Simulation summary

Ti(0001)-supported Sb2 cluster (lowest-energy non-flat-lying structure) was studied in DFT (PBEsol) (remark: the program warned about an electronic state; the slab's magnetism may be an artefact), where its shortest intracluster Sb–Sb distance equals 2.59 Å, its nearest-neighbour distance to surface Ti equals 2.55 Å, its net Hirshfeld spin moment of the cluster equals 0.4 Bohr magnetons and its metal–support adhesion energy of the whole cluster, with the free cluster held in its adsorbed shape (positive if bound) equals 2.53 eV.
Within r2SCAN meta-GGA, Al-site Mg at the (111) ISF in AlAs (F-43m) (in the q = -1 charge state) is found to have a Q_Bader(Mg), site nearest the fault plane of 1.60 e, a shortest interatomic distance from Mg at the site adjacent to the fault plane (closest site) of 2.56 Å, a magnesium Bader net charge away from the fault (bulk-like site) of 1.60 e and a distance between Mg and its closest neighboring atom, far from the fault of 2.552 Å.
Within ωB97M-V//ωB97X-D3(BJ), the gas-phase dissociative ionization e⁻ + GeMe(OMe) → Ge(OMe)⁺ + CH3 + 2 e⁻ (remark: not checked against measurements) is found to have a thermochemical onset at 0 K of 9.21 eV.
A surface Si atom (bonded to 3 N, and to F of the adsorbate; 1.8 Å below the adsorbate-free surface's top heavy atom; Si-N 1.73 to 1.76 Å, Si-adsorbate F 1.61 Å) beside reacted F2 (split into 2 × F (on Si)) on a-Si₃N₄ with 4.3 NH₂ sites and 4.3 NH sites per nm² of surface (adsorbed at a surface density of 0.86 × 10¹⁴ per cm²) was studied in HSE06 ΔSCF on r2SCAN+rVV10 geometries (remark: its lab check passed, but had no case like this; one small patch, and a learned potential made the glass; the surface is metastable, as it has a lower form; other products may be lower), where its Si 2p3/2 XPS peak position on a binding-energy scale zeroed at the adsorbate-free surface's vacuum level and calibrated with one measured line equals 105.96 eV and its Si 2p3/2 BE shift from the substrate signal equals 0.69 eV.
The (F_O + V_O) complex in m-HfO₂ (charge -2, spin 1/2, on the O site with 4 Hf at a mean 2.20 Å and the O site with 3 Hf at a mean 2.08 Å, about C1 symmetry, nucleus: Hf with 6 O at 2.06 to 2.27 Å, 3.3 Å from the atom with the most spin) was studied in r2SCAN on HSE06 geometries (remark: hardly checked against measurements for such a metal; the orbital term is left out, and may be large; the isotropic part lacks core polarization), where its ¹⁷⁷Hf isotropic hyperfine parameter a_iso equals -25.4 MHz and its dipolar ¹⁷⁷Hf hyperfine coupling constant T (A∥ = a_iso + 2T) equals -2.65 MHz.
Within r2SCAN+rVV10, a shorted capacitor of polar (Pca21) Hf0.5Zr0.5O2 (001) between C-ended TaC(111) electrodes (8 cation planes thick, ordered alloy, rock-salt TaC strained to fit the film, single domain, polarization counted from cubic fluorite, at the interface that the polarization points toward) (remark: not checked against measurements; an electrode reconstructed; an interface reacted; the film reconstructed here) is found to have a density of atomic contacts across the interface between film-side Hf and electrode-side Ta of 8.8 per nm², a d_min(Hf_film–Ta_electrode) of 3.12 Å, a mean contact distance d(Hf_film–Ta_electrode) of 3.46 Å, a density of atomic contacts across the interface between film-side Zr and electrode-side Ta of 11.4 per nm², a d_min(Zr_film–Ta_electrode) of 3.13 Å and a mean contact distance d(Zr_film–Ta_electrode) of 3.61 Å.
Within G0W0 from r2SCAN + r2SCAN relaxation energies, the point defect Zr_Ga in CuAu-I GaAlAs₂ (alloy with an ordered atomic arrangement) (remark: less sure for a partly filled d or f shell; not converged with the cell's size; not checked against measurements) is found to have a (+/0) donor level above the valence band of 1.40 eV.
the isolated neutral Sb–Cs diatomic system (different orbitals for different spins, lowest state found) was studied in scalar-relativistic ωB97M-V (remark: unlike r2SCAN's), where its number of unpaired electrons (nα − nβ) at r = 0.6 Å equals 2, its number of unpaired electrons (nα − nβ) at r = 0.9 Å equals 2 and its number of unpaired electrons (nα − nβ) at r = 2.6 Å equals 0.00.
Within HSE06 hybrid DFT, a Si atom (bonded to 3 N at 1.69 to 1.70 Å; 0.0 Å from the defect's centre; 2.5 Å into the amorphous Si3N4 from the interface) at a Si dangling bond (backed by three N) (charge +1; 2.5 Å into the amorphous Si3N4 from the interface) in a stack of SiO₂/Si₃N₄ (model 2) (remark: one small model of the interface) is found to have an IAO partial charge on Si in the ground state of 1.52 e.
Within HSE06 on r2SCAN geometries, an In atom (with a share of the trapped electrons; neighbours O at 2.10, 2.11, 2.11, 2.15 and 2.53 Å; nearest metal In at 2.88 Å; 6.21 Å from the defect) at interstitial H (charge -1; as a hydroxyl; nearest metals Zn at 2.2 Å, In at 2.4 Å, In at 2.6 Å, Ga at 2.7 Å and Zn at 3.2 Å) in amorphous InGaZnO_x (In/Ga/Zn molar ratio 4/1/1) (remark: such values missed their lab check, which had only other elements; a learned potential made the glass; the structure isn't a minimum in HSE06; metals trap two of the electrons, and in HSE06 such forms are almost never as stable as charge +1; includes a lasting rearrangement of the glass) is found to have a QCC C_Q for In-115 of 230 MHz and an EFG asymmetry parameter η of 0.39.
Within r2SCAN+rVV10, Mo(C6H6)2 adsorbed on a full inhibitor layer of acetylacetone (enol) (bound by Hacac + OH* → C5H7O2* + H2O; 3.6 per nm²) on amorphous Al₂O₃ with 7.2 OH per 100 Å² of surface (simulation cell cross-section 1.11 nm²) (remark: one patch of a glass that a learned potential made; the slab has a lower form) is found to have a d(C_mol···H_inh), shortest of 2.62 Å, a height of the precursor Mo atom above the topmost heavy atom of the undisturbed layer of 2.6 Å and a q_Bader of the adsorbed molecule of 0.00 e.
the gas-phase dissociation AsH2(NHtBu) → AsH2 + NHtBu was studied in ωB97M-V//ωB97X-D3(BJ) (remark: not checked against measurements), where its dissociation energy at 0 K equals 2.50 eV.